{"compound": "displacement of 2 H2O from aqueous [Ce(H2O)8]³⁺ by one C2H4NO2⁻ anion to form [Ce(C2H4NO2)(H2O)6]²⁺", "system": "ligand, in any protonation state: acetohydroxamate", "method": "r²SCAN-D4/SMD//B3LYP-D4 with 12 explicit outer waters", "remark": "the same calculation in ωB97M-V/SMD missed its lab check; the method's mean absolute error on like measurements is 2.9 log units; Ce's f orbital was held fixed, which can move it by several kJ/mol", "log K for binding at 25 °C": 7.3}
{"compound": "SiH3CH3* → CH3* + SiH3* on Cl-precovered (6.9 nm⁻²) Ni/Si-terminated NiSi(111)", "system": "simulation cell of 1.16 nm² in the surface plane", "method": "harmonic transition-state theory on RPBE//rev-vdW-DF2", "remark": "the barrier may be too high, as the path starts above the reactants' lowest state; the saddle has no imaginary mode on a rigid slab; the layer rearranges into a higher form than its reference, and a lower one may exist", "log10(sr) at 300 °C, with sr the reactive sticking coefficient without blocking by the layer": -31.4}
{"compound": "the reaction Rh(EtCp)(cod)* → Rh(cyclo[C(CHCH3)CHCHCHCH])(cod)* + H* on Rh(211) precovered with 7.9 O per nm²", "system": "1.78 nm² cell, cod: 1,5-cyclooctadiene", "method": "r²SCAN+rVV10//rev-vdW-DF2", "remark": "the same calculation in rev-vdW-DF2 missed its lab check on clean surfaces' barriers; the barrier may be too high, as the path starts above the reactants' lowest state; the surface itself rearranges; the layer rearranges into a higher form than its reference, and a lower one may exist; the slab's lower magnetic state isn't used; it binds differently on the clean surface", "transition-state energy relative to that on the clean surface, both referenced to the gas phase [eV]": 2.88}
{"compound": "ruthenium at the coincidence-lattice interface of molybdenum (110) with the nitrogen-terminated (111) face of TiN", "system": "Mo replaced by a solute atom 2.9 Å from the interface, coverage one solute per 0.98 nm², 14 and 13 surface cells matched, relative rotation 0.8°, TiN strained 0.2% and -2.7%", "method": "r2SCAN meta-GGA", "remark": "not checked against measurements; an idealized interface, with no sites tried inside the TiN", "E_seg relative to a substitutional site in bulk Mo (negative if bound) [eV]": -0.55}
{"compound": "wurtzite GaN", "space_group": "P63mc, hexagonal", "system": "manganese dopant on a gallium site adjacent to a vacancy on the nitrogen sublattice (Mn(Ga)–V(N)), q = -1, S = 2, approximate C1 symmetry", "method": "DD-PBE0 on HSE06 geometries", "remark": "may be spin-contaminated", "net unpaired spin on all gallium atoms combined [electrons]": -0.25, "net unpaired spin on all manganese atoms combined [electrons]": 4.21, "net unpaired spin on all nitrogen atoms combined [electrons]": 0.04}
{"compound": "clean Al(110) + 1.1 Cl/nm²", "system": "recoil ejection of Cl from the surface, single trajectory, topmost Cl bonded to 1 surface Al atom and given 4.867 eV of kinetic energy along the outward normal, 0.90 nm² supercell, T = 0 K", "method": "r²SCAN molecular dynamics", "remark": "the fragment may still share charge with the slab where its flight was stopped", "atomic-sphere-projected spin magnetic moment of the chlorine at 111.29 fs into the trajectory [μ_B]": 0.39}
{"compound": "hydroxylated monoclinic HfO2(-111), with 2.3 terminal OH, 2.3 bridging OH and 2.3 H2O per nm²", "system": "reaction O-H* + Ti(OiPr)4 → O-Ti(OiPr)3* + iPrOH (first ligand exchange), 1.31 nm² cell", "method": "transition-state theory on rev-vdW-DF2//r²SCAN+rVV10", "remark": "r2SCAN+rVV10 missed its lab check on barriers; a higher saddle may lie on the way", "log10 k (s⁻¹) for barrier crossing from the adsorbed state, 100 °C": 6.0, "log10 k (s⁻¹) for barrier crossing from the adsorbed state, 200 °C": 7.4, "log10 k (s⁻¹) for barrier crossing from the adsorbed state, 300 °C": 8.4, "log10 k (s⁻¹) for barrier crossing from the adsorbed state, 400 °C": 9.0}
{"compound": "Si–Si bond cleavage by water in the Si cluster model SiH(SiH3)2-SiH3 in the aqueous phase", "system": "microsolvated with 1 extra H2O, in neat H2O, adduct-free direct route", "method": "ωB97M-V/C-PCM//B3LYP-D4", "remark": "this method missed its lab check", "Gibbs energy change ΔG for forming the prereaction complex from the separated reactants at 25 °C [kJ mol⁻¹]": 25.4, "Gibbs free energy change from the separated reactants to the product complex at 25 °C [kJ mol⁻¹]": -30.2}
{"compound": "CaF2", "space_group": "Fm-3m", "system": "interstitial Ag", "method": "r²SCAN with HSE06 band edges", "remark": "a lower state may be missing; the guest may have taken a host atom's site; such peaks were too low in GaN", "free-to-bound emission peak (radiative hole capture, initial q = -1) [eV]": 5.22}
{"compound": "CH3CH(CH3)CH3 adsorbed on the Al/Ru termination of RuAl(110)", "method": "rev-vdW-DF2", "ΔZPVE on adsorption [eV]": -0.03, "q_ads (Bader) [e]": -0.01, "ΔΦ_ads at an area of 1.01 nm² per adsorbate [eV]": -0.41, "highest harmonic wavenumber of the adsorbate [cm^-1]": 2993}
{"compound": "adsorbed MoCl4 on Mo(321) with preadsorbed Al at 5.4 atoms/nm²", "system": "simulation cell of 1.11 nm² in the surface plane", "method": "r²SCAN+rVV10//rev-vdW-DF2", "remark": "the same calculation in rev-vdW-DF2 missed its lab check on clean surfaces; it may split as it lands", "ΔE_ads (negative for stable adsorption) [eV]": -4.56}
{"compound": "amorphous-phase In2O3", "system": "In atom (bonded to 5 O at 2.02 to 2.38 Å), pristine structure from quench run 7", "method": "LAK on r²SCAN geometries", "remark": "such values missed their lab check, which had only other elements; a learned potential made the glass", "¹¹⁵In NMR quadrupolar coupling parameter C_Q [MHz]": 320}
{"compound": "m-ZrO2", "system": "silicon dopant on a zirconium site adjacent to the oxygen self-interstitial (Si(Zr)–O(i)), charge +1, spin 1/2, about C1 symmetry, nucleus: Si with 6 O at 1.73 to 1.87 Å, part of the defect, 1.85 Å from the atom with the most spin", "method": "PBEsol on HSE06 geometries", "∫(ρ↑ − ρ↓) dV over the atom's Voronoi cell [electrons]": -0.005}
{"compound": "amorphous Al2O3 on amorphous In3GaZn2O8", "system": "In vacancy with added H (charge -2; 2.3 Å into the amorphous In3GaZn2O8 from the interface; nearest its centre are H at 0.8 Å, O at 1.0 Å and Zn at 1.5 Å) in a stack", "method": "PBEsol on HSE06 geometries", "remark": "atoms' shifts narrowly missed their lab check; one small model of the interface; includes a wider rearrangement of the stack; atoms move off their sites", "defect-induced initial-state ΔEB(O 1s) for one atom at a distance of 3.4 Å from the defect center [eV]": 0.01, "defect-induced initial-state ΔEB(In 3d) for one atom at a distance of 3.7 Å from the defect center [eV]": -0.39, "defect-induced initial-state ΔEB(O 1s) for one atom at a distance of 3.8 Å from the defect center [eV]": -0.37, "defect-induced initial-state ΔEB(In 3d) for one atom at a distance of 3.9 Å from the defect center [eV]": -0.32, "defect-induced O 1s core-level binding energy shift (initial-state approximation, single atom at 4.0 Å from the defect centre, lower-valued of 2 groups there) [eV]": -0.40, "defect-induced initial-state O 1s binding-energy shift for one atom 4.0 Å from the defect center (higher-valued of 2 site types at that distance) [eV]": 0.01}
{"compound": "a Ge dangling bond (backed by three Ge) near the interface of HfO2 on Ge(001)", "system": "0.7 Å into the Ge from interface 2, the lower (001) face of Ge against HfO2, total charge 0, reaction: Ge• + HF → Ge-F + H", "method": "HSE06 hybrid DFT", "remark": "one path at one site in one model; the released atom ends up bonded, not free; an end point may not be fully relaxed; not checked against measurements", "activation barrier in the forward direction [eV]": 0.09}
{"compound": "the reaction AlI3* → AlI2* + I* on Al/Ir-terminated IrAl(110) precovered with 9.8 F per nm²", "system": "1.02 nm² cell", "method": "harmonic transition-state theory on optB88-vdW//rev-vdW-DF2", "remark": "the same calculation in rev-vdW-DF2 missed its lab check on clean surfaces' barriers; the surface itself rearranges; the layer rearranges into a higher form than its reference, and a lower one may exist; an adsorbate has partly split; it may split as it lands; a ligand has nearly left the adsorbed molecule; the layer has a lower arrangement that the search missed; the barrier may be too high, as the path starts above the reactants' lowest state; the saddle has no imaginary mode on a rigid slab; the search may have missed a lower arrangement of the layer; may include a further rebuilding of the surface; may be too fast, as any rise to the separated fragments isn't counted", "log10 of the forward rate constant in s⁻¹ at 200 °C": 7.9, "log10 of the forward rate constant in s⁻¹ at 300 °C": 8.6, "log10 of the forward rate constant in s⁻¹ at 400 °C": 9.1}
{"compound": "gaseous BH(OEt)", "system": "name: ethoxohydridoboron", "method": "G0W0@ωB97X-D3(BJ)//ωB97X-D3(BJ)", "remark": "not checked against measurements", "electron binding energy of occupied level 13, numbered downward from the highest with degenerate levels taken together [eV]": 21.4, "electron binding energy of occupied level 14, numbered downward from the highest with degenerate levels taken together [eV]": 24.9, "electron binding energy of occupied level 15, numbered downward from the highest with degenerate levels taken together [eV]": 32.3}
{"compound": "clean α-Al2O3(1-102) surface", "system": "ordered monolayer of the carboxylic acid C13H26O2 (R-COOH → RCOO* + H*, R = dodecyl, H* on a surface anion), 4.11 molecules/nm², 1 per cell", "method": "rev-vdW-DF2", "remark": "this kind of calculation missed its lab check; such tilts were far too large", "polar angle of the tail axis measured from the substrate normal [°]": 46}
{"compound": "a-GaZnO (Ga:Zn = 1:5)", "system": "Ga atom (bonded to 4 O; 2.98 Å from the defect) (the lower in coupling of 2 such) at interstitial H (charge -1; as H on metal; nearest metals Zn at 1.6 Å, Zn at 1.7 Å, Zn at 2.7 Å, Zn at 2.9 Å and Zn at 3.0 Å)", "method": "HSE06 on r²SCAN geometries", "remark": "such values missed their lab check; a learned potential made the glass; usually not the lowest form at this charge; includes a lasting rearrangement of the glass", "⁷¹Ga quadrupole coupling C_Q (eQV_zz/h) [MHz]": 6.8}
{"compound": "bulk ZnTe (F-43m) in which 3.12% of the zinc sites are occupied by copper (impurity density 5.6×10²⁰ cm⁻³)", "system": "neutral dopant repeated periodically, cell clamped at the dopant-free r2SCAN+rVV10 lattice, SO coupling ignored", "method": "r2SCAN meta-GGA", "remark": "the same calculation in HSE06 missed its lab check", "calculated ΔEg on doping (host-like band edges) [eV]": -0.102}
{"compound": "amorphous In-Zn oxide (In:Zn = 1:5)", "system": "Zn atom (neighbours O at 1.94, 1.97 and 2.01 Å; H at 1.63 Å; nearest metal Zn at 2.86 Å; 1.63 Å from the defect) at an O vacancy holding two H (charge 0; as two H on metals; the missing O was bonded to 2 In and 2 Zn; nearest metals Zn at 2.1 Å, Zn at 2.1 Å, In at 2.2 Å, In at 2.8 Å and Zn at 3.2 Å)", "method": "LAK ΔSCF on r²SCAN geometries", "remark": "not checked against measurements; a learned potential made the glass", "XPS chemical shift ΔEb of the Zn 2p level relative to its mean in the defect-free film [eV]": 0.02}
{"compound": "amorphous In-Ga-Zn oxide (In:Ga:Zn = 1:4:1)", "system": "O atom (bonded to 2 In and 1 Ga; 2.97 Å from the defect) at interstitial H (charge -1; as H on metal; nearest metals Zn at 1.7 Å, Zn at 1.7 Å, Ga at 2.6 Å, Ga at 3.1 Å and In at 3.3 Å)", "method": "LAK on r²SCAN geometries", "remark": "such values missed their lab check; a learned potential made the glass; usually not the lowest form at this charge; the sign means little, as η is near 1", "¹⁷O quadrupole coupling constant (C_Q) [MHz]": -5.23}
{"compound": "amorphous In-Ga-Zn oxide (In:Ga:Zn = 3:2:1)", "system": "O atom (bonded to 2 In, 1 Ga and 1 Zn at 1.87 to 2.21 Å), defect-free, quenched sample 3", "method": "r²SCAN with semicore states", "remark": "such values missed their lab check; a learned potential made the glass; the sign means little, as η is near 1", "¹⁷O quadrupole coupling constant (C_Q) [MHz]": -2.84}
{"compound": "ZnSe (F-43m) at 6.25% Al occupancy of the Zn site (1.4×10²¹ Al atoms per cm³)", "system": "without spin-orbit coupling, periodic arrangement of neutral dopant atoms, undoped bulk r2SCAN cell dimensions", "method": "HSE06 on r²SCAN geometries", "remark": "not checked against measurements", "ΔE_VBM (doped minus undoped, host cores aligned) [eV]": -0.127, "unfolded weight at the valence band edge Ev [%]": 96, "projection of the VBM state onto Al [%]": 0.3, "dopant-induced CB edge shift (host-core reference) [eV]": -0.210, "spectral weight retained by the conduction band edge [%]": 99, "atom-projected weight of Al at the conduction band edge EC [%]": 3.5}